{"formula": "WC", "sg": "P-6m2", "case": "dissolved Rh, rich limits set by the pure elements or spontaneous vacancies, ignoring other compounds", "xc": "RPBE on r2SCAN geometries", "remark": "the same calculation in r2SCAN missed its lab check; this route is in doubt", "equilibrium activation energy Q for diffusion via C vacancies in the W-rich limit, measured from its lowest-energy site [eV]": 9.21, "C-rich equilibrium activation enthalpy of diffusion via V_C, with its most stable site as the zero of energy [eV]": 10.42}